ordered Rb0.5Na0.5Br (R-3m)
functional: DFT-HSE06
remark: without LO-TO splitting
highest Γ-point phonon frequency: 147 cm^-1

GaAl6P4As3 (R3m)
functional: DFT-PBEsol
remark: without LO-TO splitting
highest Γ-point phonon frequency: 460 cm^-1

Hf8CoRhZn2 (I4/mmm)
functional: r2SCAN+rVV10
D(E) averaged from about 0.4 eV below to about 0.4 eV above E_F: 0.579 states/eV per atom
degree of spin polarisation around E_F: -6.34 %
max. atomic spin moment m_s: 1.441 Bohr magnetons

ScInN2 (Pmmn)
functional: SCAN
remark: doubtful: it includes the strain energy of another functional's geometry
formation energy from the elements: -1.0 eV per atom

ordered W0.5Mo0.5Pt2 (P4/mmm)
functional: DFT-r2SCAN
remark: without LO-TO splitting
highest Γ-point phonon frequency: 232 cm^-1

Ta2W4Mo (R-3m), uniaxial strain ε = -0.8% along [0001]
functional: PET-MAD-S 1.6 (machine-learned potential)
atomic volume: 16 Å³ per atom

CsHF (C2/m), at 3 gigapascals
functional: DFT-HSE06
theoretical direct band gap: 7.344 eV

Ta3VO10 (P1)
functional: BEEF-vdW
theoretical energy band gap: 1.9 eV